Simulation summary

At the LAK on r²SCAN geometries level, a Ga atom (bonded to 4 O; to 6 O without the defect; 2.00 Å from the defect) at an O vacancy (charge 0; the missing O was bonded to 3 Ga; nearest metals Ga at 1.4 Å, Ga at 1.7 Å, Ga at 2.0 Å, Ga at 3.3 Å and Ga at 3.7 Å) in amorphous In-Ga-Zn-O (In:Ga:Zn = 1:4:1) (remark: such values missed their lab check; a learned potential made the glass; includes a lasting rearrangement of the glass) shows a ⁷¹Ga quadrupole coupling constant (C_Q) of -12.2 MHz.
According to DFT (r2SCAN), a Ga atom (bonded to 5 O; 3.64 Å from the defect) at interstitial H (charge -1; as H on metal; nearest metals Zn at 1.8 Å, Zn at 1.8 Å, Zn at 2.6 Å, Zn at 2.8 Å and Zn at 2.8 Å) in amorphous Ga-Zn oxide (Ga:Zn = 1:5) (remark: such values missed their lab check; a learned potential made the glass; usually not the lowest form at this charge) has a ⁷¹Ga quadrupole coupling constant (C_Q) of 9.9 MHz and a quadrupolar asymmetry parameter η<sub>Q</sub> of 0.18.